First-principles data

amorphous SiO2 with 4.1 OH per nm², reaction OH* + phenol → OPh* + H2O, 1.45 nm² cell by ωB97M-V//r2SCAN+rVV10 (remark: r2SCAN+rVV10 missed its lab check on barriers; one patch of a glass that a learned potential made; the adsorbed and transition states count from slightly different forms of the surface; the slab has a lower form) => surface reaction barrier starting from the adsorbed state 1.58 eV